ZrSSe in P3m1
functional: LDA
heat of formation: -1.52 eV/atom

TaCrN₂ in Cm
functional: GGA-PBEsol
remark: not the ground state
heat of formation: -0.61 eV/atom

Ag₂ClI in P3m1
functional: PET-MAD-S 1.6 (machine-learned potential)
heat of formation: -0.50 eV/atom

Zr₂GeSiO₈ in I4̄
functional: GGA-PBEsol
remark: doubtful: it includes the strain energy of another functional's geometry
heat of formation: -2.90 eV/atom

ReSSe in P3̄m1
functional: vdW-DF-cx
heat of formation: -0.28 eV/atom

SiSn in P6₃mc
functional: GGA-PBEsol
remark: doubtful: it includes the strain energy of another functional's geometry
heat of formation: 0.16 eV/atom

VMoS₄ in P6̄m2
functional: GGA-PBE
remark: doubtful: it includes the strain energy of another functional's geometry
heat of formation: -0.91 eV/atom

tetragonal rutile SnO₂
functional: GGA-PBEsol
remark: doubtful: it includes the strain energy of another functional's geometry
heat of formation: -1.75 eV/atom
observed: formation enthalpy = -138.8 kcal/mol (rutile)

TiLa₂CaO₆ in R3̄
functional: r²SCAN
heat of formation: -3.61 eV/atom

VTi₂Hf₂N₅ in Imm2
functional: LDA
remark: doubtful: it includes the strain energy of another functional's geometry
heat of formation: -2.00 eV/atom

Ga₂Zn₃O₆ in R3m
functional: GGA-PBE
heat of formation: -1.59 eV/atom

Al2GaP2As in P3m1
functional: PBE+D3(BJ)
heat of formation: -0.50 eV/atom